Calculated properties

- amorphous InGaZnO4 (cooled at 270 K/ps), O atom (bonded to 1 In, 1 Ga and 1 Zn at 1.82 to 2.04 Å), defect-free, quenched sample 6: r2SCAN (remark: such values missed their lab check; a learned potential made the glass) ¹⁷O quadrupolar coupling constant C_Q 5.24 MHz, quadrupole asymmetry parameter η 0.27